Calculated properties

At the r2SCAN level, monoclinic Y$_3$Sc$_2$InN$_6$ (space group C2/m, No. 12) (+3.6% strain along the [010] axis, no transverse cell relaxation) shows a strain-induced change in total energy of 15.32 meV per atom and a uniaxial stress (tension positive) of 9.525 GPa.
In the lab, Si (Cmcm) shows a band gap of 1.35 eV (Si24, quasi-direct). According to DD-r2SCANH, open-framework Si (Si24) has a theoretical E$_g$ of 1.09 eV.
At the PBEsol level, hexagonal TlAgTe (space group P-6m2, No. 187) shows a C$_{44}$ of 10.94 GPa, a polycrystalline Poisson's ratio ν (Hill average) of 0.343, a polycrystalline P-wave velocity of 2.538 km/s, a polycrystalline shear wave velocity of 1.240 km/s and a Debye temperature (elastic) of 134.9 K.
At the HSE06 level, hexagonal Mg$_3$CdO$_4$ (space group P-6m2, No. 187) shows a volume of 12.4 Å^3/atom.
At the r2SCAN level, Zr6C3N2 (space group C2/m) shows a room-temperature resistivity of 23.0 uOhm cm.
At the PET-OMat-S+D3(BJ) (machine-learned potential) level, orthorhombic RbInBr$_3$ (space group Imm2, No. 44) shows a Debye temperature (elastic) of 94.19 K.
At the PBEsol level, cubic NaCaP (space group F-43m, No. 216) shows a volume of 25.2 Å^3/atom.
According to HSE06, trigonal PdInNiSn$_2$ (space group P3m1, No. 156) (in the unit cell of PdAuNiSn$_2$) has an average DOS within approximately ±0.2 eV of the Fermi level of 0.332 states/eV per atom.
According to MVS, orthorhombic CdGePSb (space group I2$_1$2$_1$2$_1$, No. 24) has an effective mass of electrons of 0.12 mₑ.
At the r2SCAN level, monoclinic K$_3$Ag$_2$AuCl$_6$ (space group C2/m, No. 12) shows a formation energy of -1.32 eV per atom.
According to rev-vdW-DF2, tetragonal Sr$_2$CaRuSe$_6$ (space group I4/m, No. 87) has an average DOS within approximately ±0.2 eV of the Fermi level of 0.664 states/eV per atom.
According to CAM-B3LYP, orthorhombic Ba$_2$PdO$_4$ (space group Cmmm, No. 65) has a theoretical minimum direct band gap of 4.999 eV.